{"compound": "elementary step CH₃CHC(O)CCHC* + O* → CH₂CHC(O)CCHC* + OH* on Mo(110)", "method": "RPBE//rev-vdW-DF2", "activation energy relative to the separately adsorbed reactants [eV]": 1.47}
{"compound": "elementary step CH₃* + O* → CH₂* + OH* on Ir(211)", "method": "r2SCAN+rVV10//rev-vdW-DF2", "remark": "the same calculation in rev-vdW-DF2 missed its lab check", "activation energy relative to the separately adsorbed reactants [eV]": 1.57}
{"compound": "elementary step CCHCHCHCH(C)O* + O* → CCHCCHCH(C)O* + OH* on Ru(10-15)", "method": "optB88-vdW//rev-vdW-DF2", "remark": "the same calculation in rev-vdW-DF2 missed its lab check; a much lower path may exist", "activation energy relative to the separately adsorbed reactants [eV]": 2.05}
{"compound": "ALD surface step RhCl(PF₃)₂* + Si* → Rh(PF₃)₂* + SiCl* on Rh(111) with 10.2 nm⁻² of preadsorbed Si", "system": "in-plane cell area 1.57 nm²", "method": "r2SCAN+rVV10//rev-vdW-DF2", "remark": "the same calculation in rev-vdW-DF2 missed its lab check on clean surfaces' barriers; an adsorbed state may be short-lived; it may split as it lands; the surface itself rearranges; the barrier may be too low, as DFT didn't follow the whole path; the slab's lower magnetic state isn't used", "activation energy relative to the separately adsorbed reactants [eV]": 0.61}
{"compound": "elementary step Pt(CH₃)₂* + H* → Pt(CH₃)* + CH₄* on Pt(111)", "method": "optB88-vdW//rev-vdW-DF2", "remark": "the same calculation in rev-vdW-DF2 missed its lab check", "activation energy relative to the separately adsorbed reactants [eV]": 0.84}
{"compound": "Langmuir–Hinshelwood step H* + TiF₂* → TiF* + HF* over silicon-terminated C49-TiSi₂(021) (a < c < b cell)", "method": "r2SCAN+rVV10//rev-vdW-DF2", "remark": "the same calculation in rev-vdW-DF2 missed its lab check; the surface itself rearranges; the saddle is only one stage's, and another may be higher; DFT didn't follow the whole path", "activation energy relative to the separately adsorbed reactants [eV]": 1.89}
{"compound": "the reaction Al(CH3CH(CH2)CH3)2* + RuCl2(CO)3* → Al(CH3CH(CH2)CH3)2Cl* + RuCl(CO)3* on Al-terminated RuAl(100)", "method": "rev-vdW-DF2", "remark": "this method missed its lab check", "activation energy relative to the separately adsorbed reactants [eV]": 0.58}
{"compound": "reaction Co(acac)* + O* → Co* + CH3C(O)2CHC(CH3)O* on Co(0001)", "system": "acac: acetylacetonate", "method": "r2SCAN+rVV10//rev-vdW-DF2", "remark": "the same calculation in rev-vdW-DF2 missed its lab check; only an estimate, as no saddle converged", "activation energy relative to the separately adsorbed reactants [eV]": 1.25}
{"compound": "reaction H2* + F* → HF* + H* on Mo/Si-terminated tetragonal MoSi2(110)", "method": "RPBE//rev-vdW-DF2", "activation energy relative to the separately adsorbed reactants [eV]": 1.07}
{"compound": "the reaction Ta(CH3)4Cl* + H* → Ta(CH3)3Cl* + CH4* on Al-terminated Al3Ta(110)", "method": "RPBE//rev-vdW-DF2", "remark": "a lower path, on which other bonds change too, may exist; a lower minimum lies just before the saddle", "activation energy relative to the separately adsorbed reactants [eV]": 0.40}
{"compound": "reaction Sc(C₂H₅)Cl₂* + H* → ScCl₂* + C₂H₆* on the Al/Sc-terminated Al₃Sc(111) surface", "method": "RPBE//rev-vdW-DF2", "activation energy relative to the separately adsorbed reactants [eV]": 1.18}
{"compound": "the reaction Ni(dmap)* + H* → Ni* + Hdmap* on Ni/Si-terminated NiSi(111)", "system": "Hdmap: 1-dimethylamino-2-propanol, dmap: 1-dimethylamino-2-propoxide", "method": "r2SCAN+rVV10//rev-vdW-DF2", "remark": "the same calculation in rev-vdW-DF2 missed its lab check; the saddle is only one stage's, and another may be higher; a much lower path may exist; DFT didn't follow the whole path", "activation energy relative to the separately adsorbed reactants [eV]": 2.71}
{"compound": "reaction Co(tmeda)Cl2* + Al* → Co(tmeda)Cl* + AlCl* on Al/Co-terminated CoAl(110)", "system": "tmeda: tetramethylethylenediamine", "method": "RPBE//rev-vdW-DF2", "remark": "may include the slab's own magnetism; the path may rise further; only an estimate, as no saddle converged; further bonds break past the saddle", "activation energy relative to the separately adsorbed reactants [eV]": 0.62}
{"compound": "elementary step CH₃CH(CH₃)O* + N₂H₄* → CH₃CH(CH₃)OH* + NH₂NH* on N/Ti-terminated TiN(100)", "method": "RPBE//rev-vdW-DF2", "remark": "a lower minimum lies just before the saddle; the top lies below the separated reactants or products", "activation energy relative to the separately adsorbed reactants [eV]": 0.55}
{"compound": "reaction Ni(iPr-amd)2* + H* → Ni(iPr-amd)* + HiPr-amd* on Al/Ni-terminated NiAl(110)", "system": "HiPr-amd: N,N'-diisopropylacetamidine, iPr-amd: N,N'-diisopropylacetamidinate", "method": "rev-vdW-DF2", "remark": "this method missed its lab check; the saddle is only one stage's, and another may be higher; DFT didn't follow the whole path", "activation energy relative to the separately adsorbed reactants [eV]": 0.49}
{"compound": "elementary step WF₆* + Si* → WF₅* + SiF* on W(110)", "method": "RPBE//rev-vdW-DF2", "remark": "an adsorbed state has a lower form, perhaps behind a barrier", "activation energy relative to the separately adsorbed reactants [eV]": 0.65}
{"compound": "the reaction Al(CH3)2* + RhF6* → Al(CH3)2F* + RhF5* on Al/Rh-terminated RhAl(110)", "method": "r2SCAN+rVV10//rev-vdW-DF2", "remark": "the same calculation in rev-vdW-DF2 missed its lab check; only an estimate, as no saddle converged; the top lies below the separated reactants or products", "activation energy relative to the separately adsorbed reactants [eV]": -1.47}
{"compound": "Si* + WOCl₄* → SiCl* + WOCl₃* on Si-terminated tetragonal WSi₂(112)", "method": "rev-vdW-DF2", "remark": "this method missed its lab check; the saddle has no imaginary mode on a rigid slab; the barrier may be far too high, as the path may not begin at the reactant's lowest pose", "activation energy relative to the separately adsorbed reactants [eV]": 0.46}
{"compound": "elementary step CH₂CH* + O* → C₂H₂* + OH* on Ni(111)", "method": "rev-vdW-DF2", "remark": "this method missed its lab check", "activation energy relative to the separately adsorbed reactants [eV]": 1.00}
{"compound": "reaction of adsorbed TiF₄ with adsorbed Al to form adsorbed TiF₃ and adsorbed AlF on the Al-terminated (110) facet of Al₃Ti", "method": "rev-vdW-DF2", "remark": "this method missed its lab check; the saddle is only one stage's, and another may be higher; DFT didn't follow the whole path", "activation energy relative to the separately adsorbed reactants [eV]": 0.89}